DFT results

Formula, Symmetry, Method, Theoretical band gap [eV]
Tl2C15F2, #6, HSE06, 0.00
half-Heusler LuPdBi, -, HSE06, 0.00
KTaSe3, Pna21, HSE06, 0.18
Cd2HfTiO6, #146, PBE, 2.94
EuSO4, #11, r2SCAN, 1.88
KBiP2O7, P1, DD-r²SCANH with spin-orbit coupling, 6.82
KCuNiF6, #216, r2SCAN, 0.40
TlAlS2, C2/c, HSE06, 2.16